Calculated properties

orthorhombic As₄GaIn₄P (Imm2); PET-OMat-S (machine-learned potential); θD from the mean sound velocity 256.5 K
rhombohedral MgSeSrTe (R3m); DFT (PBEsol); θD from the mean sound velocity 248.4 K